{"formula": "hexagonal La2O3", "sg": "P-3m1", "case": "Al–Zr defect pair (Al(La)–Zr(La)), charge -1, atom: Zr with 5 O at 2.06 to 2.38 Å and 1 Al at 3.17 Å, part of the defect", "xc": "PBEsol ΔSCF on r2SCAN geometries", "remark": "such values missed their lab check, which had only other elements", "Zr 3d binding energy minus that of zirconium substituting for lanthanum in charge state +1 [eV]": -1.54}